Computed values

* SiCl3 adsorbed on Si-terminated C54-TiSi2(111) precovered with 8.8 Si per nm², 1.36 nm² cell: rev-vdW-DF2 (remark: this method missed its lab check on clean surfaces) formation energy w.r.t. HCl(g) + SiH4(g) + H2(g) -3.18 eV, E_ads − E_ads(clean surface), positive if weaker 0.08 eV
* Mo(HN(CH3)2)N adsorbed on Mo/N-terminated β-Mo2N(001): rev-vdW-DF2 (remark: this method missed its lab check; the program warned about an electronic state) formation energy referenced to solid Mo and gas-phase CH4, NH3 and H2 1.43 eV
* EtCp adsorbed on Mo(110): optB88-vdW//rev-vdW-DF2 (remark: the same calculation in rev-vdW-DF2 missed its lab check) formation energy referenced to gas-phase CH4 and H2 4.62 eV
* CH3C(C)CHCC adsorbed on Ru(0001) precovered with 11.8 O per nm², 1.02 nm² cell: RPBE//rev-vdW-DF2 (remark: the same calculation in rev-vdW-DF2 missed its lab check on clean surfaces) formation energy referenced to gas-phase CH4 and H2 9.93 eV, E_ads − E_ads(clean surface), positive if weaker 2.40 eV
* N-doped amorphous In-Zn-O (one N_O, In:Zn = 2:1), parent site O, CN = 3: Zn 1.90 Å, In 2.05 Å, In 2.08 Å, Fermi level: CBM, references: ½N2, ½O2: HISS (remark: a learned potential made the glass; not checked against measurements, and a related check on crystals missed; one site in one model; includes a lasting rearrangement of the glass) formation energy in charge state -1 3.65 eV
* Ti(CH3NCH2)(N(CH3)2)3 adsorbed on Al-terminated γ-TiAl(110): optB88-vdW//rev-vdW-DF2 (remark: the same calculation in rev-vdW-DF2 missed its lab check) formation energy referenced to solid Ti and gas-phase CH4, NH3 and H2 4.02 eV
* O-site N dopant in amorphous InGaZnO (In/Ga/Zn = 1/4/1), O site, d(O–Ga) = 1.87, 2.10 Å and d(O–In) = 2.18 Å in the pristine structure, E_F = E_CBM, chemical potentials from ½N2 and ½O2: r2SCAN (remark: a learned potential made the glass; not checked against measurements, and a related check on crystals missed; one site in one model) formation energy in charge state +1 5.78 eV, formation energy in charge state -1 4.18 eV
* CH2C* on Al/Co-terminated CoAl(110): rev-vdW-DF2 (remark: this method missed its lab check) formation energy referenced to gas-phase CH4 and H2 1.71 eV
* Zn_Hf defect near the interface between amorphous HfO2 and the amorphous InGaZn4O7 beneath it, 1.0 Å into the amorphous HfO2 from interface 1, at a site bonded to 5 O, Fermi level at the VBM of amorphous InGaZn4O7, against hcp Zn and hcp Hf: HISS (remark: one site in one model; a hybrid's energy for a metal is a doubtful reference; not checked against measurements) defect formation energy in charge state +2 5.06 eV, defect formation energy in charge state +1 7.06 eV, defect formation energy in charge state 0 8.69 eV, defect formation energy in charge state -1 11.18 eV, defect formation energy in charge state -2 13.09 eV
* Cp adsorbed on Rh(211): RPBE//rev-vdW-DF2 (remark: the same calculation in rev-vdW-DF2 missed its lab check) formation energy referenced to gas-phase CH4 and H2 5.26 eV
* F on O's site in amorphous InGaZnO4 of low density (5.24 g/cm³), at an O site originally bonded to Ga at 1.83 Å, Zn at 1.98 Å, In at 2.05 Å, Fermi level at the conduction band minimum, against ½F2 and ½O2: HSE06 (relaxed in HSE06) (remark: a learned potential made the glass; not checked against measurements; one site in one model; includes a lasting rearrangement of the glass) formation energy in charge state -1 -0.37 eV
* NH2 adsorbate on Ir(111) precovered with ethylcyclopentadienyl at an areal density of 1.9 nm⁻², lateral cell area: 1.61 nm²: rev-vdW-DF2 (remark: this method missed its lab check on clean surfaces) formation energy referenced to gas-phase NH3 and H2 -0.19 eV